amorphous HfO2 with 6.7 OH nm⁻² after the reaction O-H* + MoO2Br2 → O-MoO2Br* + HBr, H2 adsorbed, 1.19 nm² supercell by optB88-vdW//r2SCAN+rVV10 (remark: not checked against measurements; one patch of a glass that a learned potential made) => molecular E_ads, negative for exothermic adsorption -0.15 eV
clean (110) surface of molybdenum, MoF6 adsorbed on a full inhibitor layer of pyridine (bound by pyridine → C5H4N* + ½ H2; 4.6 per nm²), less one molecule per cell,, 1.54 nm² supercell by optB88-vdW//r2SCAN+rVV10 (remark: not checked against measurements; the inhibitors move aside, over an unknown barrier) => molecular E_ads, negative for exothermic adsorption -2.53 eV
pristine cubic TaN(100), distorted, HfCl4 adsorbed on a full inhibitor layer of butylphosphonic acid (bound by BuPO3H2 → PC4H10O3* + ½ H2; 5.2 per nm²), 1.54 nm² supercell by optB88-vdW//r2SCAN+rVV10 (remark: not checked against measurements; includes a change in the slab's buckling; the ideal slab's distortion is peculiar to this cell) => molecular E_ads, negative for exothermic adsorption -0.62 eV
amorphous MoO3, OH coverage 4.1 nm⁻² (native MoOx model), dimethylbis(methylcyclopentadienyl)hafnium adsorbed, 1.46 nm² supercell by optB88-vdW//r2SCAN+rVV10 (remark: not checked against measurements; one patch of a glass that a learned potential made) => molecular E_ads, negative for exothermic adsorption -1.14 eV
bare TiN(100), Mo(CO)6 adsorbed on a full inhibitor layer of acetylacetone (enol) (bound by Hacac → C5H7O2* + ½ H2; 3.4 per nm²), less one molecule per cell,, 1.78 nm² cell by r2SCAN+rVV10 (remark: not checked against measurements) => molecular E_ads, negative for exothermic adsorption -0.43 eV
amorphous WO3 with an OH density of 4.1 nm⁻², as a model of native W oxide, HfCl4 adsorbed on a full inhibitor layer of trimethoxy(propyl)silane (bound by Si(nPr)(OMe)3 + H* → SiC5H13O2* + CH4O; 2.0 per nm²), 1.46 nm² supercell by optB88-vdW//r2SCAN+rVV10 (remark: not checked against measurements; one patch of a glass that a learned potential made) => molecular E_ads, negative for exothermic adsorption -1.01 eV
clean (111) surface of copper, TiI4 adsorbed on a full inhibitor layer of butanethiol (bound by BuSH → C4H9S* + ½ H2; 6.1 per nm²), 1.48 nm² supercell by rev-vdW-DF2//r2SCAN+rVV10 (remark: not checked against measurements) => molecular E_ads, negative for exothermic adsorption -0.56 eV
m-ZrO2(-111) hydroxylated with 4.5 bridging OH nm⁻², tetrakis(dimethylamido)zirconium adsorbed on a full inhibitor layer of acetylacetone (enol) (bound by Hacac + OH* → C5H7O2* + H2O; 3.0 per nm²), less one molecule per cell,, 1.33 nm² supercell by ωB97M-V//r2SCAN+rVV10 (remark: not checked against measurements; the reference layer relaxed to a lower form) => molecular E_ads, negative for exothermic adsorption -1.20 eV
amorphous Al2O3 with 7.2 OH per nm² after the reaction O-H* + CoCp(CO)2 → O-Co(CO)2* + CpH, H2 adsorbed, 1.11 nm² supercell by rev-vdW-DF2//r2SCAN+rVV10 (remark: not checked against measurements; one patch of a glass that a learned potential made; the slab has a lower form) => molecular E_ads, negative for exothermic adsorption -0.08 eV
clean (110) surface of tungsten, tetrakis(dimethylamido)hafnium adsorbed on a full inhibitor layer of pentanenitrile (bound by BuCN → C5H8N* + ½ H2; 2.7 per nm²), less one molecule per cell,, 1.48 nm² supercell by rev-vdW-DF2//r2SCAN+rVV10 (remark: not checked against measurements; its electronic state is in doubt) => molecular E_ads, negative for exothermic adsorption -0.89 eV
β-Si3N4(0001) functionalized with Si-H (6.0 nm⁻²) and NH (6.0 nm⁻²), (cyclopentadienyl)tris(dimethylamido)hafnium adsorbed, 1.50 nm² supercell by HSE06-D3(BJ)//r2SCAN+rVV10 (remark: not checked against measurements) => molecular E_ads, negative for exothermic adsorption -0.92 eV
clean (0001) surface of ruthenium, HfCl4 adsorbed on a full inhibitor layer of octylphosphonic acid (bound by OctPO3H2 → PC8H18O3* + ½ H2; 5.7 per nm²), less one molecule per cell,, 1.57 nm² supercell by rev-vdW-DF2//r2SCAN+rVV10 (remark: not checked against measurements; the adsorbed precursor has a lower state, perhaps behind a barrier; the reference layer relaxed to a lower form) => molecular E_ads, negative for exothermic adsorption -0.49 eV
clean (111) surface of iridium, tetrakis(dimethylamido)hafnium adsorbed on a full inhibitor layer of aniline (bound by aniline → aniline*; 1.3 per nm²), less one molecule per cell,, 1.59 nm² supercell by r2SCAN+rVV10 (remark: not checked against measurements) => molecular E_ads, negative for exothermic adsorption -3.29 eV
(NH2 + H)/Si(100)-(2×1) (1 NH2 and 1 H per dimer, all NH2 on the same side of the row), Mo(CO)6 adsorbed, 1.18 nm² supercell by ωB97M-V//r2SCAN+rVV10 (remark: not checked against measurements) => molecular E_ads, negative for exothermic adsorption -0.59 eV
amorphous InGaZnO4 surface with an OH density of 6.9 nm⁻², bis(ethylcyclopentadienyl)ruthenium adsorbed on a full inhibitor layer of aniline (bound by aniline + OH* → C6H6N* + H2O; 4.3 per nm²), 1.16 nm² supercell by rev-vdW-DF2//r2SCAN+rVV10 (remark: not checked against measurements; one patch of a glass that a learned potential made; the slab has a lower form) => molecular E_ads, negative for exothermic adsorption -0.67 eV
hydroxyl-covered hexagonal La2O3(0001) (OH coverage 10.0 nm⁻²), MoO2Cl2 adsorbed on a full inhibitor layer of butanethiol (bound by BuSH + OH* → C4H9S* + H2O; 5.8 per nm²), 1.20 nm² supercell by r2SCAN+rVV10 (remark: not checked against measurements; the slab has a lower form; the surface has many forms, and lower ones may exist) => molecular E_ads, negative for exothermic adsorption -0.32 eV
Si0.5Ge0.5(100)-2×1 surface with one hydrogen atom bonded to each end of every dimer, GeCl4 adsorbed, 1.22 nm² supercell by HSE06-D3(BJ)//r2SCAN+rVV10 (remark: not checked against measurements; one random arrangement of the alloy) => molecular E_ads, negative for exothermic adsorption -0.52 eV
amorphous SiO2 surface with an OH density of 4.1 nm⁻², tricarbonyl(trimethylenemethane)ruthenium adsorbed on a full inhibitor layer of phenylphosphonic acid (bound by PhPO3H2 + OH* → PC6H6O3* + H2O; 3.4 per nm²), less one molecule per cell,, 1.45 nm² supercell by HSE06-D3(BJ)//r2SCAN+rVV10 (remark: not checked against measurements; one patch of a glass that a learned potential made; the slab has a lower form) => molecular E_ads, negative for exothermic adsorption -0.87 eV
Cu2O(100) with 5.6 bridging OH/nm² (model of native copper oxide), bis(ethylcyclopentadienyl)ruthenium adsorbed on a full inhibitor layer of 3-hexyne (bound by hexyne + H* → C6H11*; 2.8 per nm²), less one molecule per cell,, 1.43 nm² supercell by HSE06-D3(BJ)//r2SCAN+rVV10 (remark: not checked against measurements) => molecular E_ads, negative for exothermic adsorption -1.20 eV